Calculated properties

Task: estimate the r2SCAN+U result for cubic Mg3MnO4 in Pm-3m.
Answer: max. atomic moment 4.15 μB, saturation magnetisation μ_0M_s 0.00 T and energy by which FM order is favored over the best competing order -79 meV per magnetic atom

Task: estimate the PBE0 result for scheelite-type caesium perrhenate.
Answer: formation energy -1.90 eV/atom
Experiment gives CsReO4 (Pnma) a formation enthalpy of -1076 kJ/mol (298 K).